First-principles data

iron platinum (FePt) (P4/mmm), brittle cleavage parallel to the (001) crystallographic plane, L1_0 phase, Fe/Pt terminations, interlayer spacing of 1.86 Å at the cleavage plane by PBEsol -> traction (at a rigid opening of 0.15 Å) 17.4 GPa, traction (at a rigid opening of 0.3 Å) 28.0 GPa, traction (at a rigid opening of 0.45 Å) 33.5 GPa, traction (at a rigid opening of 0.6 Å) 35.1 GPa, traction (at a rigid opening of 0.8 Å) 33.6 GPa, traction (at a rigid opening of 1.05 Å) 28.6 GPa
aluminum monophosphide (AlP) (F-43m), brittle cleavage parallel to the (100) crystallographic plane, cleavage between adjacent Al and P planes spaced 1.37 Å apart by r2SCAN -> traction (at a rigid opening of 1.05 Å) 31.4 GPa, traction (at a rigid opening of 1.4 Å) 23.1 GPa, traction (at a rigid opening of 1.9 Å) 11.0 GPa, traction (at a rigid opening of 2.6 Å) 3.67 GPa, traction (at a rigid opening of 3.6 Å) 1.28 GPa
lithium metatantalate (LiTaO<sub>3</sub>) (R3c), brittle cleavage parallel to the (01-12) crystallographic plane, isostructural with LiNbO<sub>3</sub>, split between atomic planes initially 1.03 Å apart, exposing Li on one face and O on the opposite face by r2SCAN -> traction (at a rigid opening of 1.4 Å) 11.9 GPa, traction (at a rigid opening of 1.9 Å) 6.61 GPa, traction (at a rigid opening of 2.6 Å) 3.02 GPa, traction (at a rigid opening of 3.6 Å) 0.76 GPa
Cu (Fm-3m), cleavage through a sheet of Ni on Cu sites in the (100) plane, 3.92 Ni per nm² or 1 per 4 primitive cells of the plane, neutral cell, cut between atomic planes 1.79 Å apart by r2SCAN -> traction (at a rigid opening of 0.25 Å) 19.3 GPa, traction (at a rigid opening of 0.45 Å) 24.5 GPa, traction (at a rigid opening of 0.57 Å) 25.4 GPa, traction (at a rigid opening of 0.65 Å) 24.9 GPa, traction (at a rigid opening of 0.9 Å) 22.3 GPa, traction (at a rigid opening of 1.4 Å) 13.6 GPa